- alpha-alumina (R$\bar{3}$c, #167), -1.2% (0001) biaxial strain: LDA theoretical smallest direct gap 6.551 eV [measured: unstrained Al2O3 (sapphire, R-3c): band gap 9.0 eV (300 K)]